crystal & space group & case & functional & remark & result & experiment \\
\hline
W2Ni6Mg3Zn & I4mm & - & MACE-MPA-0 (machine-learned potential) & - & shear modulus (Hill average) 56.90 GPa; Young's modulus (Hill average) 146.9 GPa; highest zone-centre vibration of the computed cell 332.6 cm⁻¹; energy of mixing from WNi3Zn2 and WNi3Mg2 in the P4/mmm structure -4.175 meV/atom; Poisson's ratio (Hill average) 0.291; longitudinal speed of sound in a polycrystal 4.682 km/s & - \\
Na5Ga2 & R-3m & - & SevenNet-0 (machine-learned potential) & - & shear modulus (Hill average) 5.19 GPa; Young's modulus (Hill average) 14.01 GPa; elastic constant C11 27.25 GPa; elastic constant C12 12.51 GPa; elastic constant C13 8.25 GPa; elastic constant C33 26.96 GPa & - \\
Ga3Al3P2Sb4 & P3m1 & - & PBEsol & - & shear modulus (Hill average) 31.29 GPa; Young's modulus (Hill average) 79.65 GPa; elastic constant C11 100.4 GPa; elastic constant C12 39.17 GPa; elastic constant C13 29.15 GPa; elastic constant C33 131.5 GPa & - \\
AuIn3Sb2Te2 & P-4m2 & - & SevenNet-0 (machine-learned potential) & - & shear modulus (Hill average) 9.43 GPa; Young's modulus (Hill average) 26.07 GPa; elastic constant C11 52.17 GPa; elastic constant C12 26.66 GPa; elastic constant C13 32.19 GPa; elastic constant C33 45.64 GPa & - \\
Li5PS & P4/mmm & - & PET-OMat-S (machine-learned potential) & - & shear modulus (Hill average) 35.47 GPa; Young's modulus (Hill average) 82.09 GPa; elastic constant C11 102.0 GPa; elastic constant C12 -3.25 GPa; elastic constant C13 26.38 GPa; elastic constant C33 57.95 GPa & - \\
CoPtSi2 & Pmn2_1 & - & SevenNet-l3i5 (machine-learned potential) & - & shear modulus (Hill average) 43.90 GPa; Young's modulus (Hill average) 121.0 GPa; Poisson's ratio (Hill average) 0.378; longitudinal speed of sound in a polycrystal 4.852 km/s; transverse speed of sound in a polycrystal 2.146 km/s; elastic Debye temperature 302.8 K & - \\
NbRhSi & F-43m & - & PET-OMAD-S (machine-learned potential) & - & shear modulus (Hill average) 83.85 GPa; Young's modulus (Hill average) 218.4 GPa; elastic constant C11 277.8 GPa; elastic constant C12 137.1 GPa; elastic constant C44 94.26 GPa; Poisson's ratio (Hill average) 0.302 & - \\
Ta3Mo3Pt2 & R32 & - & EAM (force field) & - & shear modulus (Hill average) 81.89 GPa; Young's modulus (Hill average) 219.7 GPa; highest zone-centre vibration of the computed cell 287.9 cm⁻¹; energy of mixing from Mo3Pt and Ta3Pt in the Pm-3n structure -56.64 meV/atom; Poisson's ratio (Hill average) 0.342; longitudinal speed of sound in a polycrystal 4.766 km/s & - \\
Zr3Ti3SiAs2 & P-62m & - & SevenNet-0 (machine-learned potential) & - & shear modulus (Hill average) 28.96 GPa; Young's modulus (Hill average) 80.58 GPa; elastic constant C11 154.9 GPa; elastic constant C12 99.94 GPa; elastic constant C13 109.5 GPa; elastic constant C33 164.2 GPa & - \\
CaBe2As2 & P-3m1 & - & PBEsol & - & shear modulus (Hill average) 48.70 GPa; Young's modulus (Hill average) 120.1 GPa; elastic constant C11 162.5 GPa; elastic constant C12 32.34 GPa; elastic constant C13 34.58 GPa & - \\
CsLiZnTe2 & P3m1 & - & SevenNet-l3i5 (machine-learned potential) & - & shear modulus (Hill average) 9.47 GPa; Young's modulus (Hill average) 24.69 GPa; elastic constant C11 33.60 GPa; elastic constant C12 15.84 GPa; elastic constant C13 12.24 GPa; elastic constant C33 41.09 GPa & - \\
FrCsTiCl6 & F-43m & - & PET-MAD-S 1.6+D3(BJ) (machine-learned potential) & - & shear modulus (Hill average) 9.43 GPa; Young's modulus (Hill average) 24.33 GPa; highest zone-centre vibration of the computed cell 323.6 cm⁻¹; energy of mixing from Fr2TiCl6 and Cs2TiCl6 in the Fm-3m structure -6.550 meV/atom; Poisson's ratio (Hill average) 0.290; longitudinal speed of sound in a polycrystal 2.866 km/s & - \\
TaNbW2BC & P1 & - & PET-OMat-S (machine-learned potential) & - & shear modulus (Hill average) 106.3 GPa; Young's modulus (Hill average) 278.7 GPa; highest zone-centre vibration of the computed cell 723.4 cm⁻¹; energy of mixing from TaNbW2C2 and TaNbW2B2 in the Pm structure -10.49 meV/atom; Poisson's ratio (Hill average) 0.311; longitudinal speed of sound in a polycrystal 5.355 km/s & - \\
InSe & Pnnm & - & r²SCAN & - & shear modulus (Hill average) 17.80 GPa; Young's modulus (Hill average) 43.20 GPa; highest zone-centre vibration of the computed cell 235.1 cm⁻¹; Poisson's ratio (Hill average) 0.213; longitudinal speed of sound in a polycrystal 2.899 km/s; transverse speed of sound in a polycrystal 1.750 km/s & - \\
W3MoN4 & Pm & - & PET-MAD-S 1.6 (machine-learned potential) & - & shear modulus (Hill average) 72.27 GPa; Young's modulus (Hill average) 198.2 GPa; Poisson's ratio (Hill average) 0.371; longitudinal speed of sound in a polycrystal 5.349 km/s; transverse speed of sound in a polycrystal 2.422 km/s; elastic Debye temperature 356.6 K & - \\
KRb3I4Br2Cl2 & P1 & - & HSE06 & - & shear modulus (Hill average) 3.39 GPa; Young's modulus (Hill average) 9.06 GPa; highest zone-centre vibration of the computed cell 194.1 cm⁻¹; energy of mixing from Rb2I2BrCl and K2I2BrCl in the Cm structure 4.406 meV/atom; Poisson's ratio (Hill average) 0.338; longitudinal speed of sound in a polycrystal 2.073 km/s & - \\
NiCuP2 & P-3m1 & - & PET-OMat-S (machine-learned potential) & - & shear modulus (Hill average) 34.06 GPa; Young's modulus (Hill average) 93.70 GPa; elastic constant C11 189.0 GPa; elastic constant C12 117.0 GPa; elastic constant C13 72.31 GPa; elastic constant C33 225.9 GPa & - \\
Hg2ZnSSe2 & P3m1 & - & PBEsol & - & shear modulus (Hill average) 17.02 GPa; Young's modulus (Hill average) 46.38 GPa; elastic constant C11 74.31 GPa; elastic constant C12 44.65 GPa; elastic constant C13 41.96 GPa; elastic constant C33 105.8 GPa & - \\
TiVTa2O8 & Imm2 & - & MACE-MPA-0 (machine-learned potential) & - & shear modulus (Hill average) 74.30 GPa; Young's modulus (Hill average) 196.1 GPa; highest zone-centre vibration of the computed cell 787.6 cm⁻¹; energy of mixing from TiTaO4 and VTaO4 in the I41md structure -39.84 meV/atom; Poisson's ratio (Hill average) 0.319; longitudinal speed of sound in a polycrystal 6.333 km/s & - \\
CaScZnGa & F-43m & - & MACE-MPA-0 (machine-learned potential) & - & shear modulus (Hill average) 35.47 GPa; Young's modulus (Hill average) 86.94 GPa; elastic constant C11 85.41 GPa; elastic constant C12 36.53 GPa; elastic constant C44 45.52 GPa; Poisson's ratio (Hill average) 0.226 & - \\
4H-SiC & P6_3mc & at 2.5 GPa & PET-OMAD-S (machine-learned potential) & - & shear modulus (Hill average) 178.7 GPa; Young's modulus (Hill average) 423.2 GPa; elastic constant C11 487.9 GPa; elastic constant C12 122.0 GPa; elastic constant C13 60.48 GPa; elastic constant C33 547.2 GPa & SiC (4H, P63mc) at ambient pressure: C33 = 553 GPa (300 K); SiC (hexagonal (4H, 6H), P63mc) at ambient pressure: C11 = 502 GPa (single crystal, one value given for both 4H and 6H), C12 = 95 GPa (single crystal, one value given for both 4H and 6H), C13 = 56 GPa (single crystal, one value given for both 4H and 6H); SiC (mixed 4H and 6H, P63mc) at ambient pressure: Young's modulus = 440 GPa (ceramic, 1 wt% C added, 0.22 wt% O in powder, mainly 6H); SiC (phase not stated) at ambient pressure: shear modulus = 168.3 GPa (298 K, sample density 3.128 g/cm3) \\
ScAgS2 & P-3m1 & - & PET-OMAD-S (machine-learned potential) & - & shear modulus (Hill average) 29.17 GPa; Young's modulus (Hill average) 78.30 GPa; elastic constant C11 129.5 GPa; elastic constant C12 55.61 GPa; elastic constant C13 57.70 GPa; elastic constant C33 142.8 GPa & - \\
CaMgGe & P63mc & - & PBEsol & - & shear modulus (Hill average) 36.90 GPa; Young's modulus (Hill average) 87.07 GPa; elastic constant C11 105.8 GPa; elastic constant C12 35.01 GPa; elastic constant C13 21.68 GPa; elastic constant C33 59.84 GPa & - \\
PbGeSi3 & R3m & - & PET-OMat-S (machine-learned potential) & - & shear modulus (Hill average) 32.09 GPa; Young's modulus (Hill average) 81.06 GPa; elastic constant C11 102.6 GPa; elastic constant C12 34.65 GPa; elastic constant C13 30.05 GPa; elastic constant C33 118.7 GPa & - \\
Cd4S2SeTe & I-42m & - & MACE-MPA-0 (machine-learned potential) & - & shear modulus (Hill average) 14.06 GPa; Young's modulus (Hill average) 38.02 GPa; elastic constant C11 52.79 GPa; elastic constant C12 37.44 GPa; elastic constant C13 37.68 GPa; elastic constant C33 53.96 GPa & - \\
NaLiZnTe2 & P3m1 & - & SevenNet-l3i5 (machine-learned potential) & - & shear modulus (Hill average) 10.14 GPa; Young's modulus (Hill average) 26.76 GPa; elastic constant C11 48.27 GPa; elastic constant C12 22.50 GPa; elastic constant C13 11.99 GPa; elastic constant C33 37.16 GPa & - \\
K4Au4Se3S & Pm & - & PET-MAD-S 1.6 (machine-learned potential) & - & shear modulus (Hill average) 4.35 GPa; Young's modulus (Hill average) 11.60 GPa; highest zone-centre vibration of the computed cell 322.4 cm⁻¹; energy of mixing from KAuS and KAuSe in the Pnma structure 0.597 meV/atom; Poisson's ratio (Hill average) 0.332; longitudinal speed of sound in a polycrystal 1.837 km/s & - \\
Mg2Ga2Se3Te2 & P-3m1 & - & PET-OMAD-S+D3(BJ) (machine-learned potential) & - & shear modulus (Hill average) 23.26 GPa; Young's modulus (Hill average) 59.70 GPa; elastic constant C11 83.33 GPa; elastic constant C12 35.19 GPa; elastic constant C13 23.35 GPa; elastic constant C33 84.03 GPa & - \\
W3Mo5 & Im-3m & - & PET-OMAD-S (machine-learned potential) & - & shear modulus (Hill average) 103.7 GPa; Young's modulus (Hill average) 276.3 GPa; elastic constant C11 436.1 GPa; elastic constant C12 192.7 GPa; elastic constant C44 93.20 GPa; Poisson's ratio (Hill average) 0.332 & - \\
KGeBi & R3m & - & SG4 & - & shear modulus (Hill average) 15.23 GPa; Young's modulus (Hill average) 37.97 GPa; elastic constant C11 53.56 GPa; elastic constant C12 16.79 GPa; elastic constant C13 11.94 GPa; elastic constant C33 39.92 GPa & - \\
Cs4Au2SbP & Amm2 & - & PET-OMat-S (machine-learned potential) & - & shear modulus (Hill average) 3.66 GPa; Young's modulus (Hill average) 10.06 GPa; highest zone-centre vibration of the computed cell 285.9 cm⁻¹; Poisson's ratio (Hill average) 0.372; longitudinal speed of sound in a polycrystal 1.808 km/s; transverse speed of sound in a polycrystal 0.816 km/s & - \\
TiV2Cr & P4/mmm & - & MACE-MPA-0 (machine-learned potential) & doubtful: the cell is unstable against strain in DFT & shear modulus (Hill average) 33.97 GPa; Young's modulus (Hill average) 94.26 GPa; elastic constant C11 254.3 GPa; elastic constant C12 91.03 GPa; elastic constant C13 95.27 GPa; elastic constant C33 195.2 GPa & - \\